First-principles data

[LAK on r²SCAN geometries] InGaZnO4 (amorphous, quench rate = 270 K/ps), Zn atom (bonded to 5 O; to 6 O without the defect; 2.28 Å from the defect) at interstitial H (charge -1; as a hydroxyl; nearest metals Zn at 2.2 Å, Zn at 2.3 Å, In at 2.5 Å, In at 2.6 Å and In at 2.7 Å) (remark: such values missed their lab check; a learned potential made the glass; metals trap two of the electrons, and in HSE06 such forms are almost never as stable as charge +1; includes a lasting rearrangement of the glass): quadrupole coupling C_Q of ⁶⁷Zn = -18.4 MHz